## C_i near SiO2 on polar-face 4H-SiC (model 3), 4.8 Å deep in amorphous SiO2, counted from interface 1 (Si face (0001) of 4H-SiC), coordinated by 1 O and 1 Si at charge +2, by 1 O and 2 Si at charge -2
TASK results
remark: one site in one model; shallow levels aren't counted; includes a wider rearrangement of the stack; the defect moves or rebonds away from this site
charge state stable throughout the bandgap of 4H-SiC: 0.00 e